Computed values

orthorhombic Re₃Ru₂O₁₂ (#35) by r²SCAN (remark: the magnetic order is undecided) => net magnetization 0.06 Bohr magnetons per atom
orthorhombic NbYC₂ (#62) by r²SCAN => surface energy of the most stable facet and termination 0.95 J m⁻²